DFT results

formula	space group	system	functional	remark	result
bare (110) surface of rutile TiO2	-	N atom (in C6H18HfN3; bonded to 2 C and Hf; N-C 1.45 Å, N-Hf 2.04 Å) of the adsorbed product of the step Hf(NMe2)4 → Hf(NMe2)3* + NMe2*, adsorbate coverage of 0.87 per nm²	r2SCAN+rVV10	the product may have lower forms	height above the adsorbate-free surface's top heavy atom 2.9 Å
ligand exchange reaction [Al(H2O)6]³⁺ + C7H5O2⁻ → [Al(C7H5O2)(H2O)5]²⁺ + H2O in water	-	ligand, in any protonation state: benzoate	DLPNO-CCSD(T)/CBS//B3LYP-D4 plus ωB97M-V/SMD solvation with no outer waters	the same calculation in ωB97M-V/SMD missed its lab check; the method's mean absolute error on like measurements is 9.5 log units	log10 of the binding constant at 25 °C 12.5
two-atom system of uncharged Te and Lu in free space	-	collision: head-on, energy: CM frame, electronic state: lowest found	scalar-relativistic Hartree-Fock	not checked against measurements	distance of closest approach (at 1000 eV) 0.738 Å; distance of closest approach (at 3000 eV) 0.544 Å
gas-phase reaction GaMe2(nPr) → GaHMe2 + propene	-	-	transition-state theory on r2SCAN-D4//PBE0-D3(BJ)	not checked against measurements	log10 of the high-pressure rate constant in s⁻¹ (200 °C) -1.1; log10 of the high-pressure rate constant in s⁻¹ (300 °C) 1.4; log10 of the high-pressure rate constant in s⁻¹ (400 °C) 3.1
gaseous ZnMe(CF3)	-	name: methyl(trifluoromethyl)zinc	binary-encounter-Bethe (BEB) theory on Hartree-Fock orbitals with an ωB97M-V threshold	not checked against measurements	electron-impact ionization rate coefficient (Maxwellian electrons, kT = 2 eV) 1e-16 m³/s; electron-impact ionization rate coefficient (Maxwellian electrons, kT = 3 eV) 9.5e-16 m³/s; electron-impact ionization rate coefficient (Maxwellian electrons, kT = 5 eV) 7.5e-15 m³/s; electron-impact ionization rate coefficient (Maxwellian electrons, kT = 10 eV) 4.8e-14 m³/s
the aqueous equilibrium [Zr(OH)2(H2O)6]²⁺ + Cl⁻ + H⁺ ⇌ [ZrCl(OH)(H2O)6]²⁺ + H2O	-	-	r2SCAN-D4/SMD//B3LYP-D4 with no outer waters and a literature proton hydration energy	not checked against measurements, and ωB97M-V/SMD's mean absolute error on binding constants is 8.1 log units	log10 of the equilibrium constant at 25 °C 6.2
amorphous InGaZnO4 (cooled at 3 K/ps)	-	O atom (bonded to 2 In, 1 Ga and 1 Zn at 1.88 to 2.22 Å), defect-free, quenched sample 2	r2SCAN	such values missed their lab check; a learned potential made the glass	quadrupole coupling C_Q of ¹⁷O 2.80 MHz; field-gradient asymmetry η 0.57
4H-SiC	P63mc	Pb on C's site, 4H polytype, hexagonal (h) C site, neutral, averaged over directions	r2SCAN + T-matrix and Boltzmann transport	this method missed its lab check	lattice thermal conductivity at 300 K (1e17 defects/cm³) 424 W/(m K); lattice thermal conductivity at 300 K (1e18 defects/cm³) 397 W/(m K); lattice thermal conductivity at 300 K (1e19 defects/cm³) 291 W/(m K); lattice thermal conductivity at 300 K (1e20 defects/cm³) 122 W/(m K)